{"compound": "gamma-HAlO₂", "space_group": "Cmc2₁", "system": "two-dimensional structure, layer number N = 1", "method": "PBE+D3", "E_vac − E_VBM [eV]": 5.77}
{"compound": "Ti₃CoNi₂GeSi₂", "space_group": "Pm", "method": "GGA-PBE", "density of electronic states g(E) within roughly 0.4 eV on either side of the Fermi level [states/eV per atom]": 0.769, "ΔH_mix relative to Ti₃Co₃GeSi₂ (P6̄) and Ti₃Ni₃GeSi₂ (P6̄) [meV/atom]": 4.001}
{"compound": "sodium bismuth sulfide NaBiS₂", "space_group": "R3̄m", "system": "(112̄0) facet, film thickness 4.0 Å", "method": "GGA-PBEsol", "average nearest-neighbor distance ⟨dNN⟩ [Å]": 2.569, "slab thickness between the outermost nuclei [Å]": 1.669, "minimum distance between any two atoms [Å]": 2.517}
{"compound": "HfZrGe₂O₈", "space_group": "I4̄", "method": "HSE", "calculated max. energy gap near EF [eV]": 5.708, "calculated energy gap between occupied and unoccupied states [eV]": 5.708}
{"compound": "Hg3Cd2SeTe4", "space_group": "Cm", "method": "GGA-PBEsol", "V/N [Å³ per atom]": 33.9}
{"compound": "ordered Zr₀.₇₅Ti₀.₂₅C", "space_group": "Pm3̄m", "system": "B_C (next to 6 Zr), on 1 of 16 sublattice sites", "method": "LDA", "remark": "doubtful: it includes the strain energy of another functional's geometry", "substitution energy [eV]": 1.28}
{"compound": "zirconium platinum silicide ZrPtSi₂", "space_group": "Pmn2₁", "method": "LDA", "remark": "doubtful: it includes the strain energy of another functional's geometry", "formation energy [eV atom⁻¹]": -0.78}
{"compound": "ordered Hf₀.₅Ti₀.₅Si₂", "space_group": "Amm2", "method": "PET-OMAD-S (machine-learned potential)", "isotropic shear modulus μ (Hill approximation) [GPa]": 94.47, "VRH Young's modulus [GPa]": 229.1, "Poisson's ratio (Hill)": 0.213, "longitudinal acoustic velocity (polycrystalline average) [km s⁻¹]": 6.416, "transverse wave speed cT in a polycrystalline solid [km s⁻¹]": 3.876, "elastic-constant Debye temperature TD [K]": 518.4}
{"compound": "Cu₁₀Hg₂Sb₄S₁₃", "space_group": "I4̄2m", "system": "Ca_Cu (site 1 of 3), on 1 of 10 sublattice sites", "method": "GGA-PBEsol", "lattice constant c [Å]": 11.01, "doped-site bond distance d_avg, averaged over the 4 nearest neighbours [Å]": 2.721, "ΔV/V (per-atom volumes) [%]": 2.690}
{"compound": "GePb2", "space_group": "I-4m2", "system": "neutral Ge vacancy, 30-atom cell, Pb-rich", "method": "GGA-PBE", "energy of formation [eV]": 0.67}
{"compound": "ordered In₀.₅Ga₀.₅Se", "space_group": "P3̄m1", "system": "two-dimensional structure, 4 monolayers", "method": "PBE+D3(BJ)", "cleavage energy [J m-2]": 0.32}
{"compound": "MgZn3", "space_group": "P63/mmc", "method": "GGA-PBE", "bulk modulus B [GPa]": 60}